Computed values

Formula & Case & Theory & Remark & Segregation energy, E_seg, with respect to the most stable bulk site in Rh (negative for attraction) [eV] \\
\hline
C diffusion along the coincidence interface of Rh(111) with bcc Ta(110) & 6:5 coincidence cell, rotation angle 19.5°, Ta strained by -0.4% and -2.4% & RPBE & the same calculation in r2SCAN missed its lab check; an idealized interface; metastable, as the host can rebuild around the defect; the defect probably lies lower away from the interface & -0.86 \\
Al diffusion along the coincidence interface of Rh(111) with Al-terminated α-Al2O3(0001) & surface cell ratio 3:1, misorientation 30°, ε1 = -2.2% and ε2 = -2.2% in Al2O3 & RPBE & the same calculation in r2SCAN missed its lab check; an idealized interface; the cell's two interfaces act on each other across the thin layer & -0.35 \\
fluorine diffusion along the coincidence-site-lattice interface between rhodium (111) and nitrogen-terminated TiN(111) & surface cell ratio 16:13, misorientation 13.9°, ε1 = -0.4% and ε2 = -0.4% in TiN & r²SCAN & this method missed its lab check; an idealized interface; metastable, as the host can rebuild around the defect; some host atoms leave their sites in the lowest form & -1.79 \\
Cl diffusion along the coincidence interface of Rh(111) with Si-terminated 3C-SiC(111) & surface cell ratio 4:3, misorientation 30°, ε1 = 0.7% and ε2 = 0.7% in SiC & GGA-PBEsol & the same calculation in r2SCAN missed its lab check; an idealized interface & -0.92 \\
Mn diffusion along the Σ5 (210)[001] symmetric tilt grain boundary in fcc Rh & - & GGA-PBEsol & the same calculation in r2SCAN missed its lab check & -0.15 \\